We ran GGA-PBEsol on Ag₄ZrHf (Immm) and found that its calculated bandgap energy is 0.00 eV.
We ran r²SCAN on HfZr3S6Se2 (R-3m) and found that its conduction-band effective mass is 0.31 m0.
We ran r2SCAN+D3(BJ) on C₁₁H₈BrN₃O (P1̄) (at 2 GPa) and found that its calculated bandgap energy is 2.20 eV.
When GaPd₅Zr (P4/mmm) is calculated with HISS, the calculated bandgap energy is 0.00 eV.